Simulation summary

ZrCo2Ni4 (I4/mmm) / EAM (force field) / volume per atom: 12.1 Å^3/atom
NbSiSb (P4/nmm) / GGA-PBEsol / volume per atom: 17.9 Å^3/atom
TaMoNiAl (F-43m) / GGA-PBEsol / volume per atom: 14.4 Å^3/atom
Pb4AsI5 (C2/m) / GGA-PBEsol / volume per atom: 38.1 Å^3/atom
Pd3Te2Se2 (Cm) / SevenNet-0 (machine-learned potential) / volume per atom: 21.8 Å^3/atom
Ir8Co (I4/mmm) / MACE-MPA-0 (machine-learned potential) / volume per atom: 14.1 Å^3/atom
Mg4Pd2GaAl (P-6m2) / GGA-PBEsol / volume per atom: 17.8 Å^3/atom
Y4Zn4AlPb (P4/m) / r²SCAN / volume per atom: 22.4 Å^3/atom
Sc3AsS2 (P-3m1) / GGA-PBEsol / volume per atom: 18.0 Å^3/atom
Bi3SbSe8 (P1) / rev-vdW-DF2 / volume per atom: 29.2 Å^3/atom
AlIn3B4Sb6As2 (Cm) / rev-vdW-DF2 / volume per atom: 24.1 Å^3/atom
BaMgSe2O8 (R-3) / MACE-MPA-0 (machine-learned potential) / volume per atom: 14.6 Å^3/atom